| crystal | case | theory | remark | result |
|---|---|---|---|---|
| Ru(0001), with a quarter layer of O in hcp hollows (2×2) | B atom (in BCl2; bonded to 2 Cl, and to O of the surface) of reacted BCl3 (split into BCl2 (on O and Ru) and Cl (on Ru)), coverage 0.99 per nm² | RPBE ΔSCF on r²SCAN+rVV10 geometries | its lab check passed, but had no case like this; other products may be lower | B 1s BE (vs. E_F, one-point calibration to experiment) 191.52 eV |
| p(2×2)-O/Ir(111) (0.25 ML, fcc hollow) | B atom (in B2H4; bonded to 4 H and B) of reacted B2H6 (split into B2H4 (on Ir and O) and 2 × H (on Ir)), θ = 0.98 nm⁻² | r²SCAN ΔSCF on r²SCAN+rVV10 geometries | its lab check passed, but had no case like this; other products may be lower | B 1s BE (vs. E_F, one-point calibration to experiment) 188.03 eV |
| clean NiSi(010) (Pnma setting, b the shortest axis) | B atom (in BCl2; bonded to 2 Cl, and to 2 Si of the surface) of reacted BCl3 (split into BCl2 (on Ni and Si) and Cl (on Si)), θ = 0.89 nm⁻² | PBEsol ΔSCF on r²SCAN+rVV10 geometries | its lab check passed, but had no case like this; the thin slab distorts; the surface is metastable, as it has a lower form; other products may be lower | B 1s BE (vs. E_F, one-point calibration to experiment) 189.81 eV |
| amorphous SiO2 with a surface OH density of 4.1 nm⁻² | B atom (in BF2; bonded to 2 F, and to O of the surface) of reacted BF3 (split into BF2 (on O) and F (on Si)), θ = 0.69 nm⁻² | r²SCAN ΔSCF on r²SCAN+rVV10 geometries | its lab check passed, but had no case like this; one small patch, and a learned potential made the glass; the surface is metastable, as it has a lower form; other products may be lower | B 1s core-level binding energy (CLBE, from the surface's pre-adsorption vacuum level, aligned to one measured peak) 200.68 eV |